{"compound": "clean Si(001)-(2×1) under −3.0% biaxial strain", "system": "reaction Bi (adatom) + Si (top layer) → Bi (top layer) + Si (adatom) (incorporation of an adatom), 2.22 nm² cell", "method": "r2SCAN+rVV10", "remark": "not checked against measurements", "ΔE of incorporation (negative = energetically favorable) [eV]": -0.17}